Calculations on cubic SiC (space group F-43m) (under uniaxial tension along [211], all other stress components relaxed) with RPBE yield a true tensile stress (at 15% tensile strain) of 45.1 GPa, a true tensile stress (at 16.6% tensile strain) of 45.8 GPa, a true tensile stress (at 17.5% tensile strain) of 45.3 GPa, a true tensile stress (at 18.8% tensile strain) of 44.4 GPa and a true tensile stress (at 20% tensile strain) of 41.7 GPa.
With PBEsol on r2SCAN+rVV10 geometries, we obtain for the perovskite modification of LaLuO3 ((110) film, 0% epitaxial strain, P-1 structure, pseudocubic cell with a ≤ b) (remark: this method missed its lab check) an optical permittivity along a of 4.72, an optical permittivity along b of 4.52 and an optical permittivity along c of 4.72.
Calculations on a bilayer of GaSe-type Ga2SeTe (Te-Ga-Ga-Se from the bottom) on ZrSe2 in AbC BaaB stacking (sites lettered from the bottom, anions in capitals, strained to a common lattice) with LDA (remark: not checked against measurements; rough, as the gap is nearly or fully closed) yield an energy relative to AbC AccA stacking of 33.62 meV per unit cell, an interlayer spacing between the facing atomic planes of 3.183 Å, an electrostatic potential step (vacuum above minus below) of 44.8 mV, an interlayer shear mode of rigid layers of 10.2 cm-1 and an interlayer breathing mode of rigid layers of 28.2 cm-1.
With HSE, we obtain for Mg on Al's site next to a vacancy of Al in theta-Al2O3 (space group C2/m) (charge -1, spin 3/2, on the Al site with 4 O at a mean 1.77 Å and the Al site with 6 O at a mean 1.93 Å, about Cs symmetry, nucleus: Al with 6 O at 1.85 to 1.95 Å, part of the defect, 3.6 Å from the atom with the most spin) (remark: the ground state is unsure; the isotropic part lacks core polarization) an isotropic ²⁷Al hyperfine coupling a of -3.61 MHz and an axial ²⁷Al hyperfine coupling b (A∥ = a + 2b) of -0.26 MHz.
With HSE, we obtain for the point defect Mo_Ga in GaN (charge +2, spin 1/2, about Cs symmetry, nucleus: N with 1 Mo at 1.91 Å and 3 Ga at 2.01 to 2.05 Å, 1.91 Å from the atom with the most spin, mean of 2 alike) a principal ¹⁴N hyperfine value (smallest in size) of 1.72 MHz, a principal ¹⁴N hyperfine value (middle in size) of -4.41 MHz, a principal ¹⁴N hyperfine value (largest in size) of -5.15 MHz and a core-polarization part of the isotropic ¹⁴N hyperfine coupling of -0.53 MHz.
With r2SCAN ΔSCF on r2SCAN+rVV10 geometries, we obtain for a Cl atom (bonded to Ta, and to Hf of the surface; one of 2 alike) of intact adsorbed TaCl5 on amorphous HfO2 with 6.7 F atoms/nm² (areal coverage of 0.84 per square nanometer) (remark: not checked against measurements; one small patch, and a learned potential made the glass; the surface is metastable, as it has a lower form) a core-level Cl 2p3/2 binding-energy shift (relative to Cl bonded to Ta in gaseous TaCl5, a mean over 5 such atoms) of -0.64 eV, an initial-state part of the Cl 2p3/2 shift (relative to Cl bonded to Ta in gaseous TaCl5, a mean over 5 such atoms) of 0.34 eV and a final-state (screening) part of the Cl 2p3/2 shift (relative to Cl bonded to Ta in gaseous TaCl5, a mean over 5 such atoms) of -0.98 eV.
Calculations on adsorbed AlH(CH3)2 on the Al-terminated γ-phase TiAl(110) slab with a preadsorbed I coverage of 7.3 nm⁻² (slab area 1.37 × 10⁻¹⁴ cm² per cell) with optB88-vdW//rev-vdW-DF2 (remark: the layer has a lower arrangement that the search missed; the search may have missed a lower arrangement of the layer; may include a further rebuilding of the surface; a rough estimate, and no saddle; the path's top lies elsewhere) yield an energy to press the molecule through the layer, relative to the gas of 0.56 eV.
Calculations on the reaction Al(N(CH3)2)(acac)* → Al(N(CH3)2)* + acac* on Al-terminated NiAl(100) (acac: acetylacetonate) with optB88-vdW//rev-vdW-DF2 (remark: the same calculation in rev-vdW-DF2 missed its lab check) yield an activation barrier from the adsorbed reactant of 1.09 eV.